First-principles data

Formula; Case; Theory; Remark; Energy of the transition state less that on the clean surface, both relative to the gas [eV]
reaction N2H4* → 2 NH2* on Ir(111) precovered with 2.5 Me-amd per nm²; 1.61 nm² cell, Me-amd: N,N'-dimethylacetamidinate; RPBE//rev-vdW-DF2; the clean surface's cell may differ in width; 0.82
dissociation of adsorbed SiH3Cl into adsorbed SiH2Cl and H on F-covered, Si-terminated tetragonal WSi2(112) (16.9 F nm⁻²); slab area 1.24 × 10⁻¹⁴ cm² per cell; r²SCAN+rVV10//rev-vdW-DF2; "the same calculation in rev-vdW-DF2 missed its lab check on clean surfaces' barriers; the layer has a lower arrangement that the search missed; the barrier may be too high, as the path starts above the reactants' lowest state; the surface itself rearranges; the layer rearranges into a higher form than its reference, and a lower one may exist; may include a further rebuilding of the surface; the clean surface's value is doubtful"; 2.15
the reaction Ru(Me-amd)2(CO)2* → Ru(Me-amd)2(CO)* + CO* on Al-terminated RuAl(100) precovered with 4.3 C2H5 per nm²; 1.61 nm² cell, Me-amd: N,N'-dimethylacetamidinate; r²SCAN+rVV10//rev-vdW-DF2; "the same calculation in rev-vdW-DF2 missed its lab check on clean surfaces' barriers; it binds differently on the clean surface"; 1.94
decomposition of SiH3CH3* to CH3* + SiH3* on Si-terminated Mo3Si(110) with an overlayer of 8.9 Si atoms nm⁻²; slab area 1.35 × 10⁻¹⁴ cm² per cell; RPBE//rev-vdW-DF2; "the surface itself rearranges; it binds differently on the clean surface"; 1.59
reaction Ru(Me-amd)2(CO)2* → Ru(Me-amd)2(CO)* + CO* on Ru(0001) precovered with 5.0 CH3 per nm²; 1.59 nm² cell, Me-amd: N,N'-dimethylacetamidinate; r²SCAN+rVV10//rev-vdW-DF2; "the same calculation in rev-vdW-DF2 missed its lab check on clean surfaces' barriers; the clean surface was searched harder than the layer; it binds differently on the clean surface"; 3.21
Si2H6* + F* → SiH3SiH2* + HF* on Si-terminated C54-TiSi2(111) at a precoverage of 15.4 F/nm²; slab area 1.36 × 10⁻¹⁴ cm² per cell; r²SCAN+rVV10//rev-vdW-DF2; "the same calculation in rev-vdW-DF2 missed its lab check on clean surfaces' barriers; the layer has a lower arrangement that the search missed; the surface itself rearranges; the layer rearranges into a lower form than its reference; may include a further rebuilding of the surface; it binds differently on the clean surface"; 0.44
formation of Mo(CH3NCH2)(N(CH3)2)3* and H* from Mo(N(CH3)2)4* on the (110) surface of Mo with Al preadsorbed at an areal density of 14.3 nm⁻²; slab area 1.75 × 10⁻¹⁴ cm² per cell; r²SCAN+rVV10//rev-vdW-DF2; "the same calculation in rev-vdW-DF2 missed its lab check on clean surfaces' barriers; the barrier may be too high, as the path starts above the reactants' lowest state; it binds differently on the clean surface"; 3.81
reaction Mo((CH3)3CN)2(N(CH3)2)2* → Mo((CH3)3CN)(N(CH3)2)2* + (CH3)3CN* on Si-terminated tetragonal MoSi2(112) precovered with 4.8 Cl per nm²; slab area 1.65 × 10⁻¹⁴ cm² per cell; RPBE//rev-vdW-DF2; "the surface itself rearranges; the layer rearranges into a higher form than its reference, and a lower one may exist; the clean surface was searched harder than the layer; only an estimate, as no saddle converged; it binds differently on the clean surface; the clean surface's value is doubtful"; 4.12
the reaction Co(acac)2* → Co(CH3C(O)CHC(CH2)O)(acac)* + H* on Si-terminated CoSi2(111) precovered with 2.7 acac per nm²; 1.49 nm² cell, acac: acetylacetonate; RPBE//rev-vdW-DF2; "the barrier may be far too high, as the path may not begin at the reactant's lowest pose; the surface itself rearranges; the layer rearranges into a higher form than its reference, and a lower one may exist; the search may have missed a lower arrangement of the layer; it binds differently on the clean surface"; 1.83
the reaction Rh(C2H4)2(Cp)* → Rh(cyclo[CCHCHCHCH])(C2H4)2* + H* on Rh(211) precovered with 1.7 (Cp) per nm²; 1.78 nm² cell; optB88-vdW//rev-vdW-DF2; "the same calculation in rev-vdW-DF2 missed its lab check on clean surfaces' barriers; the layer rearranges into a higher form than its reference, and a lower one may exist; the search may have missed a lower arrangement of the layer; the clean surface was searched harder than the layer; the clean surface's value is doubtful"; 0.73
elementary step SiH3N(CH3)2* → SiH2N(CH3)2* + H* on the Si termination of TaSi2(10-12) at 7.9 nm⁻² Br precoverage; slab area 1.53 × 10⁻¹⁴ cm² per cell; optB88-vdW//rev-vdW-DF2; "the same calculation in rev-vdW-DF2 missed its lab check on clean surfaces' barriers; the layer has a lower arrangement that the search missed; the surface itself rearranges; the layer rearranges into a higher form than its reference, and a lower one may exist; may include a further rebuilding of the surface; it binds differently on the clean surface"; 2.35
elementary step Si3H8* → SiH3SiH2SiH2* + H* on CoSi(100) (Co/Si termination, CO precoverage 3.4 nm⁻²); slab area 1.17 × 10⁻¹⁴ cm² per cell; r²SCAN+rVV10//rev-vdW-DF2; "the same calculation in rev-vdW-DF2 missed its lab check on clean surfaces' barriers; the slab's lower magnetic state isn't used; the clean surface's value is doubtful"; 1.05
AlCl3* → AlCl2* + Cl* on Al/Rh-terminated RhAl(110) with 5.9 Cl per nm² already adsorbed; slab area 1.01 × 10⁻¹⁴ cm² per cell; r²SCAN+rVV10//rev-vdW-DF2; "the same calculation in rev-vdW-DF2 missed its lab check on clean surfaces' barriers; the saddle has no imaginary mode on a rigid slab; the layer rearranges into a higher form than its reference, and a lower one may exist"; 1.63
dissociation of adsorbed SiH3N(CH3)2 into adsorbed SiH2N(CH3)2 and H on Ni/Si-terminated NiSi(111) with 7.8 preadsorbed Ni atoms per nm²; slab area 1.16 × 10⁻¹⁴ cm² per cell; rev-vdW-DF2; "this method missed its lab check on clean surfaces' barriers; the clean surface's value is doubtful; it binds differently on the clean surface"; -1.20
elementary step Cu(hfac)(cod)* → Cu(cyclo[CCH2CH2CHCHCH2CH2CH])(hfac)* + H* on θ-CuAl2(001) (Al termination) precovered with 1.6 CH3CH(CH2)CH3/nm²; 1.83 nm² cell, cod: 1,5-cyclooctadiene, hfac: hexafluoroacetylacetonate; RPBE//rev-vdW-DF2; "the layer has a lower arrangement that the search missed; the barrier may be too high, as the path starts above the reactants' lowest state; the barrier may be too low, as DFT didn't follow the whole path; the clean surface was searched harder than the layer; the clean surface's value is doubtful; it binds differently on the clean surface"; -0.16
the reaction Pt(CH3)3(Cp)* → Pt(cyclo[CCHCHCHCH])(CH3)3* + H* on Si-terminated PtSi(011) (axes b < a < c) precovered with 5.7 I per nm²; 1.58 nm² cell; r²SCAN+rVV10//rev-vdW-DF2; "the same calculation in rev-vdW-DF2 missed its lab check on clean surfaces' barriers; the layer rearranges into a higher form than its reference, and a lower one may exist; it binds differently on the clean surface"; 1.86
reaction Al(CH3)2Cl* → Al(CH3)2* + Cl* on Al/Ni-terminated NiAl(110) precovered with 3.7 (Cp) per nm²; slab area 1.64 × 10⁻¹⁴ cm² per cell; r²SCAN+rVV10//rev-vdW-DF2; "the same calculation in rev-vdW-DF2 missed its lab check on clean surfaces' barriers; only an estimate, as no saddle converged; it binds differently on the clean surface; the clean surface's cell may differ in width"; 1.79